Computed values

Compound  Case  Theory  Remark  Result
HfO₂/SiO₂/(001) Si heterostructure  O vacancy (charge +2; 0.9 Å into the amorphous SiO2 from the SiO2/HfO2 interface nearest the channel's upper face; nearest its centre are O at 2.4 Å, O at 2.4 Å and Si at 2.9 Å) in a stack  PBEsol on HSE06 geometries  atoms' shifts narrowly missed their lab check; one small model of the interface; includes a wider rearrangement of the stack; atoms move off their sites; a lower structure may be missing  defect-induced initial-state O 1s binding-energy shift for one atom 3.6 Å from the defect center (3rd highest value among 3 site types at that distance) -0.67 eV; initial-state O 1s BE shift due to the defect for the atom with the 2nd highest of 3 distinct values 3.6 Å from its center 0.42 eV; initial-state contribution to the defect-induced O 1s binding-energy shift ΔEB of an individual atom 3.6 Å from the defect center (algebraically largest of 3 distinct shifts at that distance) 0.70 eV; initial-state Si 2p binding energy shift due to the defect, for a single atom 3.6 Å from the defect centre 0.59 eV; initial-state Si 2p binding energy shift due to the defect, for a single atom 3.7 Å from the defect centre 0.83 eV; initial-state Hf 4f binding energy shift due to the defect, for a single atom 3.8 Å from the defect centre 0.52 eV
o-Hf₀.₅Zr₀.₅O₂ layer with a TiN(111) electrode on each side  O vacancy (4.4 Å into the orthorhombic Hf0.5Zr0.5O2 from the electrode's outer plane that the polarization points towards; nearest its centre are Hf at 1.6 Å, Zr at 1.9 Å and Hf at 2.0 Å) in a stack  PBEsol on r2SCAN geometries  atoms' shifts narrowly missed their lab check; one small model of the interface; the stack's own moments are left out  initial-state O 1s binding energy shift due to the defect, for a single atom 2.8 Å from the defect centre 0.26 eV; initial-state O 1s binding energy shift due to the defect, for a single atom 2.9 Å from the defect centre 0.05 eV; initial-state O 1s binding energy shift due to the defect, for a single atom 3.0 Å from the defect centre 0.14 eV; initial-state O 1s binding energy shift due to the defect, for a single atom 3.1 Å from the defect centre 0.19 eV; defect-induced initial-state O 1s binding-energy shift for one atom 3.2 Å from the defect center (3rd highest value among 3 site types at that distance) -0.38 eV; initial-state O 1s BE shift due to the defect for the atom with the 2nd highest of 3 distinct values 3.2 Å from its center -0.17 eV
amorphous HfO₂/amorphous InGaZnO₄ heterostructure  O vacancy (charge 0; 1.9 Å into the amorphous HfO2 from the interface; nearest its centre are O at 1.0 Å, Hf at 2.3 Å and Hf at 2.3 Å) in a stack  PBEsol on HSE06 geometries  atoms' shifts narrowly missed their lab check; one small model of the interface; includes a wider rearrangement of the stack; atoms move off their sites; the carrier is trapped on other atoms nearby  initial-state O 1s binding energy shift due to the defect, for a single atom 3.5 Å from the defect centre 0.04 eV; change in Hf 4f binding energy on introducing the defect (initial-state model, single atom, lower in value of 2 kinds of site 3.6 Å from the defect centre) -0.01 eV; initial-state ΔBE(Hf 4f) due to the defect (single atom, higher ΔBE of 2 site types 3.6 Å from defect center) 0.15 eV; change in O 1s binding energy on introducing the defect (initial-state model, single atom, lower in value of 2 kinds of site 3.7 Å from the defect centre) -0.57 eV; initial-state ΔBE(O 1s) due to the defect (single atom, higher ΔBE of 2 site types 3.7 Å from defect center) -0.06 eV
amorphous Al2O3 on amorphous SiO2  interstitial H (charge +1; 0.1 Å into the amorphous Al2O3 from the interface; nearest its centre are H at 0.0 Å, O at 1.0 Å and O at 1.5 Å) in a stack  PBEsol on HSE06 geometries  atoms' shifts narrowly missed their lab check; one small model of the interface; includes a wider rearrangement of the stack  initial-state O 1s binding energy shift due to the defect, for a single atom 1.0 Å from the defect centre 2.14 eV; initial-state O 1s binding energy shift due to the defect, for a single atom 1.5 Å from the defect centre -0.43 eV; initial-state Al 2p binding energy shift due to the defect, for a single atom 2.2 Å from the defect centre 1.20 eV; initial-state Si 2p binding energy shift due to the defect, for a single atom 2.2 Å from the defect centre 0.79 eV; initial-state Si 2p binding energy shift due to the defect, for a single atom 2.4 Å from the defect centre -0.20 eV; initial-state O 1s binding energy shift due to the defect, for a single atom 2.5 Å from the defect centre -0.04 eV
amorphous HfO2 on monolayer MoS2  O dangling bond (backed by three Hf) (charge 0; spin moment 1 μB; 2.0 Å into the amorphous HfO2 from the interface; nearest its centre are O at 0.0 Å, Hf at 2.1 Å and Hf at 2.2 Å) in a stack  PBEsol on HSE06+D3(BJ) geometries  atoms' shifts narrowly missed their lab check; one small model of the interface; the carrier is trapped on other atoms nearby  initial-state O 1s binding energy shift due to the defect, for a single atom 0.0 Å from the defect centre -1.32 eV; initial-state Hf 4f binding energy shift due to the defect, for a single atom 2.1 Å from the defect centre 0.06 eV; initial-state Hf 4f binding energy shift due to the defect, for a single atom 2.2 Å from the defect centre 0.12 eV; initial-state Hf 4f binding energy shift due to the defect, for a single atom 2.3 Å from the defect centre -0.03 eV; initial-state O 1s binding energy shift due to the defect, for a single atom 2.7 Å from the defect centre 0.17 eV; initial-state O 1s binding energy shift due to the defect, for a single atom 2.8 Å from the defect centre -0.04 eV
amorphous Al₂O₃/amorphous InGaZnO₄ heterostructure  In on Al's site (charge 0; 5.1 Å into the amorphous Al2O3 from the interface; nearest its centre are In at 0.0 Å, O at 2.0 Å and O at 2.0 Å) in a stack  PBEsol on HSE06 geometries  atoms' shifts narrowly missed their lab check; one small model of the interface  initial-state O 1s binding energy shift due to the defect, for a single atom 3.5 Å from the defect centre 0.01 eV; initial-state Al 2p binding energy shift due to the defect, for a single atom 3.5 Å from the defect centre 0.00 eV; average initial-state O 1s BE shift due to the defect for 2 atoms 3.6 Å from its center -0.01 eV
monoclinic HfO₂(001)/amorphous SiO₂ stack  interstitial H (charge +1; 5.6 Å into the monoclinic HfO2 from the interface; nearest its centre are H at 0.0 Å, O at 1.0 Å and O at 2.1 Å) in a stack  PBEsol on HSE06 geometries  atoms' shifts narrowly missed their lab check; one small model of the interface  initial-state ΔBE(O 1s) due to the defect (single atom, higher ΔBE of 2 site types 3.1 Å from defect center) 0.31 eV; initial-state O 1s binding energy shift due to the defect, for a single atom 3.3 Å from the defect centre 0.18 eV; initial-state Hf 4f binding energy shift due to the defect, for a single atom 3.3 Å from the defect centre 0.18 eV; initial-state Hf 4f binding energy shift due to the defect, for a single atom 3.4 Å from the defect centre 0.21 eV
GeO₂-on-germanium system with (001) substrate orientation  interstitial H (charge -1; 0.1 Å into the amorphous GeO2 from the interface; nearest its centre are H at 0.0 Å, Ge at 1.5 Å and O at 2.2 Å) in a stack  PBEsol on HSE06 geometries  atoms' shifts narrowly missed their lab check; one small model of the interface; includes a wider rearrangement of the stack; atoms move off their sites  change in O 1s binding energy on introducing the defect (initial-state model, single atom, lower in value of 2 kinds of site 4.0 Å from the defect centre) -0.68 eV; initial-state ΔBE(O 1s) due to the defect (single atom, higher ΔBE of 2 site types 4.0 Å from defect center) -0.18 eV; initial-state Ge 2p binding energy shift due to the defect, for a single atom 4.1 Å from the defect centre -0.18 eV
amorphous InGaZnO₄ capped with amorphous SiO₂ (model no. 2)  O vacancy with added N (charge +1; 1.6 Å into the amorphous SiO2 from the interface; nearest its centre are N at 0.0 Å, O at 1.5 Å and Si at 1.7 Å) in a stack  PBEsol on HSE06 geometries  atoms' shifts narrowly missed their lab check; one small model of the interface  initial-state ΔBE(O 1s) due to the defect (single atom, higher ΔBE of 2 site types 2.7 Å from defect center) 0.91 eV; initial-state Si 2p binding energy shift due to the defect, for a single atom 2.7 Å from the defect centre 1.21 eV; initial-state O 1s binding energy shift due to the defect, for a single atom 2.9 Å from the defect centre 0.86 eV; initial-state O 1s binding energy shift due to the defect, for a single atom 3.0 Å from the defect centre 0.50 eV; initial-state O 1s binding energy shift due to the defect, for a single atom 3.1 Å from the defect centre 0.24 eV; initial-state Si 2p binding energy shift due to the defect, for a single atom 3.3 Å from the defect centre 0.46 eV
amorphous Al₂O₃/amorphous InGa₃Zn₂O₈ heterostructure  Ga vacancy with added H (charge -2; 1.6 Å into the amorphous InGa3Zn2O8 from the interface; nearest its centre are O at 1.0 Å, Zn at 1.3 Å and H at 1.3 Å) in a stack  PBEsol on HSE06 geometries  atoms' shifts narrowly missed their lab check; one small model of the interface; includes a wider rearrangement of the stack; atoms move off their sites  initial-state O 1s binding energy shift due to the defect, for a single atom 3.4 Å from the defect centre -0.23 eV; initial-state Al 2p binding energy shift due to the defect, for a single atom 3.7 Å from the defect centre -0.96 eV; initial-state O 1s binding energy shift due to the defect, for a single atom 3.9 Å from the defect centre -1.71 eV; initial-state O 1s binding energy shift due to the defect, for a single atom 4.0 Å from the defect centre -0.13 eV; initial-state O 1s binding energy shift due to the defect, for a single atom 4.1 Å from the defect centre -0.13 eV; initial-state Al 2p binding energy shift due to the defect, for a single atom 4.2 Å from the defect centre -0.33 eV
amorphous HfO₂/amorphous In₂O₃ heterostructure  O vacancy with 2 N in place of 2 O beside it (charge +6; 1.3 Å into the amorphous In2O3 from the interface; nearest its centre are O at 2.1 Å, In at 2.3 Å and O at 2.4 Å) in a stack  PBEsol on HSE06 geometries  atoms' shifts narrowly missed their lab check; one small model of the interface; includes a wider rearrangement of the stack; an unsure alignment; atoms move off their sites  initial-state O 1s binding energy shift due to the defect, for a single atom 5.9 Å from the defect centre 0.53 eV
amorphous HfO2 on amorphous Al2O3  interstitial H (charge +1; 4.9 Å into the amorphous Al2O3 from the interface; nearest its centre are H at 0.0 Å, O at 1.0 Å and O at 1.4 Å) in a stack  PBEsol on HSE06 geometries  atoms' shifts narrowly missed their lab check; one small model of the interface  initial-state O 1s BE shift due to the defect for the atom with the 2nd highest of 3 distinct values 3.3 Å from its center 0.29 eV; initial-state contribution to the defect-induced O 1s binding-energy shift ΔEB of an individual atom 3.3 Å from the defect center (algebraically largest of 3 distinct shifts at that distance) 0.48 eV; change in O 1s binding energy on introducing the defect (initial-state model, single atom, lower in value of 2 kinds of site 3.5 Å from the defect centre) 0.33 eV; initial-state ΔBE(O 1s) due to the defect (single atom, higher ΔBE of 2 site types 3.5 Å from defect center) 0.47 eV
amorphous HfO₂/amorphous In₃GaZn₂O₈ heterostructure  interstitial O (charge -2; 0.7 Å into the amorphous HfO2 from the interface; nearest its centre are O at 0.0 Å, Zn at 2.0 Å and Hf at 2.1 Å) in a stack  PBEsol on HSE06 geometries  atoms' shifts narrowly missed their lab check; one small model of the interface; includes a wider rearrangement of the stack  initial-state ΔBE(O 1s) due to the defect (single atom, higher ΔBE of 2 site types 3.4 Å from defect center) -0.15 eV; initial-state Zn 2p binding energy shift due to the defect, for a single atom 3.7 Å from the defect centre -0.27 eV; initial-state Hf 4f binding energy shift due to the defect, for a single atom 3.8 Å from the defect centre -0.27 eV
SiO₂/4H-SiC structure (polar faces) after nitridation  O vacancy with added 2 H (charge 0; 1.3 Å into the amorphous SiO2 from the interface at the Si face (0001) of 4H-SiC; nearest its centre are Si at 1.4 Å, H at 1.6 Å and O at 1.7 Å) in a stack  PBEsol on HSE06 geometries  atoms' shifts narrowly missed their lab check; one small model of the interface  initial-state O 1s binding energy shift due to the defect, for a single atom 4.2 Å from the defect centre -0.01 eV; initial-state O 1s binding energy shift due to the defect, for a single atom 4.5 Å from the defect centre 0.04 eV; initial-state N 1s binding energy shift due to the defect, for a single atom 4.7 Å from the defect centre 0.03 eV; initial-state Si 2p binding energy shift due to the defect, for a single atom 5.4 Å from the defect centre 0.01 eV; initial-state O 1s binding energy shift due to the defect, for a single atom 5.4 Å from the defect centre 0.03 eV; initial-state O 1s binding energy shift due to the defect, for a single atom 5.6 Å from the defect centre 0.03 eV
amorphous HfO2 on amorphous InGa3Zn2O8  O vacancy with added 2 F (charge +2; 1.5 Å into the amorphous HfO2 from the interface; nearest its centre are F at 0.9 Å, F at 1.8 Å and Hf at 1.9 Å) in a stack  PBEsol on HSE06 geometries  atoms' shifts narrowly missed their lab check; one small model of the interface; includes a wider rearrangement of the stack  defect-induced initial-state O 1s binding-energy shift for one atom 3.2 Å from the defect center (3rd highest value among 3 site types at that distance) 0.12 eV; initial-state O 1s BE shift due to the defect for the atom with the 2nd highest of 3 distinct values 3.2 Å from its center 0.18 eV; initial-state contribution to the defect-induced O 1s binding-energy shift ΔEB of an individual atom 3.2 Å from the defect center (algebraically largest of 3 distinct shifts at that distance) 0.53 eV; initial-state Hf 4f binding energy shift due to the defect, for a single atom 3.2 Å from the defect centre 0.45 eV; initial-state O 1s binding energy shift due to the defect, for a single atom 3.6 Å from the defect centre 2.97 eV; initial-state O 1s binding energy shift due to the defect, for a single atom 3.8 Å from the defect centre 0.05 eV
Mo(110)/a-Al₂O₃/Mo(110) (+6.2 O/nm²)  H on O's site (1.0 Å outside the electrode's outer plane; nearest its centre are H at 0.0 Å, Mo at 1.9 Å and Mo at 2.0 Å) in a stack  PBEsol on r2SCAN geometries  atoms' shifts narrowly missed their lab check; one small model of the interface; the stack has a lower, rebuilt form  initial-state ΔBE(O 1s) due to the defect (single atom, higher ΔBE of 2 site types 2.8 Å from defect center) 0.29 eV; initial-state O 1s binding energy shift due to the defect, for a single atom 2.9 Å from the defect centre 0.09 eV; initial-state O 1s binding energy shift due to the defect, for a single atom 3.0 Å from the defect centre -0.02 eV; initial-state O 1s binding energy shift due to the defect, for a single atom 3.1 Å from the defect centre 0.13 eV; initial-state Mo 3d binding energy shift due to the defect, for a single atom 3.2 Å from the defect centre 0.07 eV; initial-state Al 2p binding energy shift due to the defect, for a single atom 3.3 Å from the defect centre -0.03 eV